Computed values

1. Ga3Zn2Nd2 (Cmcm, #63): DFT (r2SCAN) compression modulus 78 GPa
2. beta-K2SO4-type dibarium silicate: r2SCAN+rVV10 compression modulus 85 GPa
3. ZrCa6S8 (Fm-3m, #225): DFT (r2SCAN) compression modulus 55 GPa
4. Ge3Te4 (R-3m, #166): r2SCAN+D4 compression modulus 35 GPa
5. monoclinic copper germanium sulphide: r2SCAN+rVV10 compression modulus 86 GPa
6. GaRhTa (P63/mmc, #194): r2SCAN+rVV10 compression modulus 219 GPa
7. HoNa2RbI6 (C2, #5): r2SCAN+rVV10 compression modulus 9 GPa
8. Sc2SiSe (I41/amd, #141): r2SCAN+rVV10 compression modulus 85 GPa
9. C15 Mo2Hf: r2SCAN+rVV10 compression modulus 209 GPa
10. ZrTlF5 (P21/c, #14): r2SCAN+rVV10 compression modulus 48 GPa
11. PrCu2Si2 (I4/mmm): r2SCAN+rVV10 compression modulus 121 GPa
12. GaMg8 (I4/mmm, #139): DFT (r2SCAN) compression modulus 42 GPa
13. SnZnBa (P63/mmc, #194): DFT (r2SCAN) compression modulus 40 GPa
14. Ti8Al4CN3 (P-3m1): DFT (r2SCAN) compression modulus 162 GPa
15. Cd3TeSe2 (Cc, #9): r2SCAN+rVV10 compression modulus 50 GPa
16. Nb2Zr3Si3 (P63/mcm, #193): DFT (r2SCAN) compression modulus 155 GPa